Formula, Case, Method, Remark, Result
an O vacancy in amorphous In-Ga-Zn oxide (In:Ga:Zn = 10:1:1), 177-atom sample no. 1, HSE06 (relaxed in HSE06) + transition-state theory with r²SCAN prefactors, a learned potential made the glass; not checked against measurements, log10 diffusion coefficient (cm²/s) of the defect with charge +2 at T = 100 °C -18.9; log10 diffusion coefficient (cm²/s) of the defect with charge +2 at T = 200 °C -15.1; log10 diffusion coefficient (cm²/s) of the defect with charge +2 at T = 300 °C -12.7; log10 diffusion coefficient (cm²/s) of the defect with charge +2 at T = 400 °C -11.0
"oxygen vacancy in amorphous mixed Ga–Zn oxide, metal ratio Ga:Zn = 1:2", average of all samples, HSE06 + transition-state theory with r²SCAN prefactors, a learned potential made the glass; not checked against measurements, log10 diffusion coefficient (cm²/s) of the defect with charge +2 at T = 100 °C -21.5; log10 diffusion coefficient (cm²/s) of the defect with charge +2 at T = 200 °C -17.1; log10 diffusion coefficient (cm²/s) of the defect with charge +2 at T = 300 °C -14.3; log10 diffusion coefficient (cm²/s) of the defect with charge +2 at T = 400 °C -12.3
interstitial H in amorphous In-Ga-Zn-O with an In:Ga:Zn atomic ratio of 4:1:1, model 1 (174 atoms/cell), DD-PBE0 + transition-state theory with r²SCAN prefactors, "a learned potential made the glass; the activation energy is too high, to judge by measurements", log10 diffusion coefficient (cm²/s) of the defect with charge +1 at T = 100 °C -22.3; log10 diffusion coefficient (cm²/s) of the defect with charge +1 at T = 200 °C -17.8; log10 diffusion coefficient (cm²/s) of the defect with charge +1 at T = 300 °C -14.9; log10 diffusion coefficient (cm²/s) of the defect with charge +1 at T = 400 °C -12.8
oxygen vacancy (V_O) in amorphous InGaZnO₄ quenched at 3 K/ps, model 5 (168 atoms/cell), HSE06 (relaxed in HSE06) + transition-state theory with r²SCAN prefactors, a learned potential made the glass; not checked against measurements, log10 diffusion coefficient (cm²/s) of the defect with charge +2 at T = 100 °C -23.1; log10 diffusion coefficient (cm²/s) of the defect with charge +2 at T = 200 °C -18.4; log10 diffusion coefficient (cm²/s) of the defect with charge +2 at T = 300 °C -15.3; log10 diffusion coefficient (cm²/s) of the defect with charge +2 at T = 400 °C -13.2
interstitial hydrogen in amorphous indium gallium oxide (In:Ga = 1:5), model 1 (180 atoms/cell), HSE06 (relaxed in HSE06) + transition-state theory with r²SCAN prefactors, "a learned potential made the glass; the activation energy is too high, to judge by measurements", log10 diffusion coefficient (cm²/s) of the defect with charge +1 at T = 100 °C -20.4; log10 diffusion coefficient (cm²/s) of the defect with charge +1 at T = 200 °C -16.4; log10 diffusion coefficient (cm²/s) of the defect with charge +1 at T = 300 °C -13.7; log10 diffusion coefficient (cm²/s) of the defect with charge +1 at T = 400 °C -11.9
interstitial hydrogen in amorphous gallium zinc oxide (Ga:Zn = 1:1), model 4 (162 atoms/cell), r²SCAN + transition-state theory, "a learned potential made the glass; the activation energy is too high, to judge by measurements", log10 diffusion coefficient (cm²/s) of the defect with charge +1 at T = 100 °C -16.9; log10 diffusion coefficient (cm²/s) of the defect with charge +1 at T = 200 °C -13.7; log10 diffusion coefficient (cm²/s) of the defect with charge +1 at T = 300 °C -11.6; log10 diffusion coefficient (cm²/s) of the defect with charge +1 at T = 400 °C -10.1
an O vacancy in amorphous In-Zn oxide (In:Zn = 1:5), 150-atom sample no. 3, HSE06 (relaxed in HSE06) + transition-state theory with r²SCAN prefactors, a learned potential made the glass; not checked against measurements; corrected for the glass's own relaxation; a lower path may be missing, log10 diffusion coefficient (cm²/s) of the defect with charge +2 at T = 100 °C -17.3; log10 diffusion coefficient (cm²/s) of the defect with charge +2 at T = 200 °C -13.9; log10 diffusion coefficient (cm²/s) of the defect with charge +2 at T = 300 °C -11.8; log10 diffusion coefficient (cm²/s) of the defect with charge +2 at T = 400 °C -10.3
interstitial H in amorphous In-Ga-Zn-O with an In:Ga:Zn atomic ratio of 1:3:2, model 4 (168 atoms/cell), HISS + transition-state theory with r²SCAN prefactors, "a learned potential made the glass; the activation energy is too high, to judge by measurements; the highest saddle's energy is only estimated", "log10 of the defect diffusion coefficient in cm²/s at 100 °C, with the Fermi level at the CBM and trapping at charge -1 -19.7; log10 of the defect diffusion coefficient in cm²/s at 200 °C, with the Fermi level at the CBM and trapping at charge -1 -15.9; log10 of the defect diffusion coefficient in cm²/s at 300 °C, with the Fermi level at the CBM and trapping at charge -1 -13.4; log10 of the defect diffusion coefficient in cm²/s at 400 °C, with the Fermi level at the CBM and trapping at charge -1 -11.6"
an O vacancy in amorphous In-Ga-Zn oxide (In:Ga:Zn = 3:1:2), 168-atom sample no. 6, DD-PBE0 + transition-state theory with r²SCAN prefactors, a learned potential made the glass; not checked against measurements; corrected for the glass's own relaxation; a lower path may be missing, log10 diffusion coefficient (cm²/s) of the defect with charge +2 at T = 100 °C -20.5; log10 diffusion coefficient (cm²/s) of the defect with charge +2 at T = 200 °C -16.4; log10 diffusion coefficient (cm²/s) of the defect with charge +2 at T = 300 °C -13.8; log10 diffusion coefficient (cm²/s) of the defect with charge +2 at T = 400 °C -11.9
O-vacancy defect in a-In-Ga-Zn-O of metal composition In:Ga:Zn = 1:1:2 (atomic), model 4 (162 atoms/cell), DD-PBE0 + transition-state theory with r²SCAN prefactors, a learned potential made the glass; not checked against measurements; corrected for the glass's own relaxation, "log10 of the defect diffusion coefficient in cm²/s at 100 °C, with the Fermi level at the CBM and trapping at charge 0 -29.5; log10 of the defect diffusion coefficient in cm²/s at 200 °C, with the Fermi level at the CBM and trapping at charge 0 -23.5; log10 of the defect diffusion coefficient in cm²/s at 300 °C, with the Fermi level at the CBM and trapping at charge 0 -19.7; log10 of the defect diffusion coefficient in cm²/s at 400 °C, with the Fermi level at the CBM and trapping at charge 0 -17.0"
hydrogen interstitial in a-Ga₂O₃, model 3 (180 atoms/cell), DD-PBE0 + transition-state theory with r²SCAN prefactors, "a learned potential made the glass; the activation energy is too high, to judge by measurements", "log10 of the defect diffusion coefficient in cm²/s at 100 °C, with the Fermi level at the CBM and trapping at charge -1 -27.7; log10 of the defect diffusion coefficient in cm²/s at 200 °C, with the Fermi level at the CBM and trapping at charge -1 -22.0; log10 of the defect diffusion coefficient in cm²/s at 300 °C, with the Fermi level at the CBM and trapping at charge -1 -18.3; log10 of the defect diffusion coefficient in cm²/s at 400 °C, with the Fermi level at the CBM and trapping at charge -1 -15.7"
hydrogen interstitial in a-In₂O₃, model 2 (180 atoms/cell), HSE06 + transition-state theory with r²SCAN prefactors, "a learned potential made the glass; the activation energy is too high, to judge by measurements", log10 diffusion coefficient (cm²/s) of the defect with charge +1 at T = 100 °C -17.7; log10 diffusion coefficient (cm²/s) of the defect with charge +1 at T = 200 °C -14.3; log10 diffusion coefficient (cm²/s) of the defect with charge +1 at T = 300 °C -12.1; log10 diffusion coefficient (cm²/s) of the defect with charge +1 at T = 400 °C -10.6
interstitial hydrogen in amorphous gallium zinc oxide (Ga:Zn = 2:1), model 5 (168 atoms/cell), HSE06 (relaxed in HSE06) + transition-state theory with r²SCAN prefactors, "a learned potential made the glass; the activation energy is too high, to judge by measurements", log10 diffusion coefficient (cm²/s) of the defect with charge +1 at T = 100 °C -17.2; log10 diffusion coefficient (cm²/s) of the defect with charge +1 at T = 200 °C -14.0; log10 diffusion coefficient (cm²/s) of the defect with charge +1 at T = 300 °C -12.0; log10 diffusion coefficient (cm²/s) of the defect with charge +1 at T = 400 °C -10.5
interstitial H in amorphous In-Ga-Zn-O with an In:Ga:Zn atomic ratio of 3:1:1, model 1 (168 atoms/cell), HSE06 + transition-state theory with r²SCAN prefactors, "a learned potential made the glass; the activation energy is too high, to judge by measurements", log10 diffusion coefficient (cm²/s) of the defect with charge +1 at T = 100 °C -18.1; log10 diffusion coefficient (cm²/s) of the defect with charge +1 at T = 200 °C -14.6; log10 diffusion coefficient (cm²/s) of the defect with charge +1 at T = 300 °C -12.3; log10 diffusion coefficient (cm²/s) of the defect with charge +1 at T = 400 °C -10.7
interstitial H in amorphous In-Ga-Zn-O with an In:Ga:Zn atomic ratio of 1:2:1, model 8 (171 atoms/cell), HISS + transition-state theory with r²SCAN prefactors, "a learned potential made the glass; the activation energy is too high, to judge by measurements; the highest saddle's energy is only estimated", "log10 of the defect diffusion coefficient in cm²/s at 100 °C, with the Fermi level at the CBM and trapping at charge -1 -28.4; log10 of the defect diffusion coefficient in cm²/s at 200 °C, with the Fermi level at the CBM and trapping at charge -1 -22.6; log10 of the defect diffusion coefficient in cm²/s at 300 °C, with the Fermi level at the CBM and trapping at charge -1 -18.7; log10 of the defect diffusion coefficient in cm²/s at 400 °C, with the Fermi level at the CBM and trapping at charge -1 -16.0"
interstitial H in amorphous In-Ga-Zn oxide (In:Ga:Zn = 5:1:6), mean over samples, HSE06 (relaxed in HSE06) + transition-state theory with r²SCAN prefactors, "a learned potential made the glass; the activation energy is too high, to judge by measurements", "log10 of the defect diffusion coefficient in cm²/s at 100 °C, with the Fermi level at the CBM and trapping at charge -1 -15.9; log10 of the defect diffusion coefficient in cm²/s at 200 °C, with the Fermi level at the CBM and trapping at charge -1 -12.8; log10 of the defect diffusion coefficient in cm²/s at 300 °C, with the Fermi level at the CBM and trapping at charge -1 -10.9; log10 of the defect diffusion coefficient in cm²/s at 400 °C, with the Fermi level at the CBM and trapping at charge -1 -9.5"